Computed values

* N2 O7 Ru1 in P4bm: PET-OMat, harmonic, on a structure that the potential relaxed and DFT didn't wavenumber of the lowest-lying q = 0 optical phonon computed with an ML potential (negative for an unstable mode) 64 cm⁻¹, MLIP highest zone-center phonon frequency without the non-analytical correction 1560 cm⁻¹, lowest phonon frequency at cell-doubling wavevectors from a machine-learning potential (negative if imaginary) 39 cm⁻¹, MLIP minimum phonon frequency ω_min (negative if imaginary, otherwise 0) 0 cm⁻¹, phonon ω_max (MLIP) 1569 cm⁻¹, ⟨ωph⟩ (ML potential) 548 cm⁻¹
* Bi2O3 (bismuth(III) oxide) in P2_1/c: a learned potential, harmonic, on a structure that the potential relaxed and DFT didn't wavenumber of the lowest-lying q = 0 optical phonon computed with an ML potential (negative for an unstable mode) 32 cm⁻¹, MLIP highest zone-center phonon frequency without the non-analytical correction 588 cm⁻¹, lowest phonon frequency at cell-doubling wavevectors from a machine-learning potential (negative if imaginary) -52 cm⁻¹, MLIP minimum phonon frequency ω_min (negative if imaginary, otherwise 0) -52 cm⁻¹, phonon ω_max (MLIP) 609 cm⁻¹
* Fe1 Hf2 In1 O6 in P2_1/c: PET-OMat, harmonic, on a structure that the potential relaxed and DFT didn't wavenumber of the lowest-lying q = 0 optical phonon computed with an ML potential (negative for an unstable mode) 19 cm⁻¹, MLIP highest zone-center phonon frequency without the non-analytical correction 771 cm⁻¹, lowest phonon frequency at cell-doubling wavevectors from a machine-learning potential (negative if imaginary) 8 cm⁻¹, MLIP minimum phonon frequency ω_min (negative if imaginary, otherwise 0) 0 cm⁻¹, phonon ω_max (MLIP) 771 cm⁻¹, ⟨ωph⟩ (ML potential) 321 cm⁻¹
* N4 Ni1 W1 Zr1 in P2/c: PET-MAD, harmonic, on a structure that the potential relaxed and DFT didn't wavenumber of the lowest-lying q = 0 optical phonon computed with an ML potential (negative for an unstable mode) 49 cm⁻¹, MLIP highest zone-center phonon frequency without the non-analytical correction 870 cm⁻¹, lowest phonon frequency at cell-doubling wavevectors from a machine-learning potential (negative if imaginary) -30 cm⁻¹, MLIP minimum phonon frequency ω_min (negative if imaginary, otherwise 0) -30 cm⁻¹, phonon ω_max (MLIP) 871 cm⁻¹